SnGe12Si (R3m), at 4 GPa by GFN1-xTB (tight binding) -> computed band gap Eg 0.00 eV
AgS2TaO7 (Cmcm), +1.6% biaxial strain in the (100) plane by HSE06+D3(BJ) -> computed band gap Eg 3.64 eV
SiO2 (P1), -1% uniaxial strain along [100] by HSE06 -> computed band gap Eg 7.58 eV; vs measured: unstrained SiO2 (amorphous, fused silica): band gap 9.0 eV (298 K)
GePtS3Se (Pm) by PBEsol -> computed band gap Eg 0.79 eV